{"formula": "rock-salt PbSe", "sg": "Fm-3m", "case": "(001) surface, 15.3 Å film", "expt.": "PbSe (Fm-3m): electron affinity = 4.2 eV", "xc": "HSE06@PBE", "electron affinity [eV]": 3.67}